DFT results

Compound	Symmetry	System	Functional	Remark	Result
Hf3TaS4Se4	Cm	-	optB88-vdW	-	density of states within about 0.4 eV of the Fermi energy 0.274 states/eV per atom
TiTa5W6	Immm	(001) surface, 6.8 Å film	vdW-DF2	doubtful: it includes the strain energy of another functional's geometry	surface energy 2.45 J/m^2
CoGaGe	F-43m	-	PET-OMat-S (machine-learned potential)	-	polycrystalline shear modulus in the Voigt-Reuss-Hill approximation 37.35 GPa; Young's modulus (Voigt–Reuss–Hill average) 100.9 GPa; elastic stiffness c11 155.9 GPa; elastic stiffness c12 91.36 GPa; elastic stiffness c44 41.16 GPa; Poisson's ratio (Voigt–Reuss–Hill average) 0.351
NbMo	-	thin (110)-oriented layer, film thickness ~9 Å	r2SCAN meta-GGA	-	work function 4.43 eV
ordered TaW0.5Mo0.5S4	P-6m2	substitutional Sb on the W site (SbW), 1 of 4 replaced	MS1	doubtful: the cells may differ in a second way, such as a distortion that only some of them made, so their differences needn't come from the stated change	density of states within about 0.4 eV of the Fermi energy 0.376 states/eV per atom
La2AgCu3Al4	P-4m2	neutral La-on-Al antisite defect (LaAl) (site 1 of 3), 30-atom supercell, referenced to the pure elements	r2SCAN meta-GGA	-	formation energy 1.72 eV
ZnGeCS	P3m1	-	DFT-LDA	-	calculated band-gap energy 1.41 eV
Fe2Co3Pt5	P4/mmm	(110) surface, 7.6 Å film	PET-OMat-S (machine-learned potential)	-	surface energy 2.18 J/m^2
Ba3NbCr2O9	P-3m1	neutral Ba vacancy (site 2 of 2), 30-atom cell, from the pure elements	rMS-RPBEl	doubtful: it includes the strain energy of another functional's geometry	formation energy 7.02 eV
Zr2N2Se	P6_3/mmc	substitutional Si on the N site (SiN), 1 of 16 replaced	DD-r2SCANH	-	calculated largest Eg near the Fermi energy 0.486 eV; calculated gap between the highest occupied and lowest unoccupied levels 0.265 eV; largest local magnetic moment (spin contribution) 0.201 μ_B
ScPtAl	Pnma	(001) surface, 3.8 Å film	r2SCAN+SOC	-	calculated band-gap energy 0.00 eV
La2InGa	P4/mmm	(110) surface, 8.0 Å film	r2SCAN meta-GGA	-	surface energy 0.89 J/m^2
MnCo2Sn	Fm-3m	substitutional Ge on the Co site (GeCo), 6.25% Ge doping	DFT (PBEsol)	-	density of states within about 0.4 eV of the Fermi energy 0.449 states/eV per atom; spin polarisation of the electronic states near the Fermi level 27.41 %; net spin magnetic moment per cell 40.95 μ_B; largest local magnetic moment (spin contribution) 3.240 μ_B
Hf4AlP(100)	I422	6.5-Å-thick slab	r2SCAN meta-GGA	-	work function 3.13 eV
TaWMo	I4mm	(100) surface, 12.7 Å film	HSE06 hybrid DFT	-	density of states within about 0.2 eV of the Fermi energy 0.616 states/eV per atom
ScAl2Si2	P-3m1	-	DFT-LDA	-	density of states within about 0.2 eV of the Fermi energy 0.379 states/eV per atom